PBEsol gives the band of the rock of NH2 bonded to Si (5 modes per cell) at the reacting site before the step N-H* + Hf(NEtMe)4 → N-Hf(NEtMe)3* + HNEtMe on β-Si3N4(0001) with 6.0 NH2 and 6.0 NH per nm² (1.5 nm² cell) (remark: not checked against measurements) an out-of-plane IR intensity per cell of 3.8 km/mol.